Calculations on AlInO3 (R32) with PBE yield a volume of 11.0 Å³ per atom. Calculations on CuMgZnGaS4 (I-4) with SevenNet-0 (machine-learned potential) yield a ΔH_f of -0.84 eV atom⁻¹. With PBE, we obtain for Al4P2AsSb (Cm) a theoretical minimum direct band gap of 0.915 eV. Calculations on trigonal Zn6Se2STe3 (P31m, no. 157) with LDA yield a volume of 23.8 Å³ per atom. In the lab, undoped BN (hexagonal, P63/mmc) shows a band gap of 5.9 eV. Calculations on a neutral lithium interstitial in orthorhombic BN (Fmm2, no. 42) (supercell of 24 atoms) with PBE yield a theoretical largest gap near E_F of 3.206 eV and a theoretical energy gap between occupied and unoccupied states of 0.000 eV. With PBE, we obtain for AlB2-type TiB2 (P6/mmm, no. 191) an electronic density of states near the Fermi level (within about 0.4 eV) of 0.135 states/eV per atom. With r2SCAN, we obtain for a neutral Nb vacancy in TaNbC2 (Pmma) (32-atom cell) an electronic density of states near the Fermi level (within about 0.4 eV) of 0.407 states/eV per atom. With rev-vdW-DF2, we obtain for the (001) face of tetragonal NaMgAs (P4/nmm, no. 129) (14.2 Å slab) (remark: doubtful: it includes the strain energy of another functional's geometry) a γ_surf of 0.36 J m-2.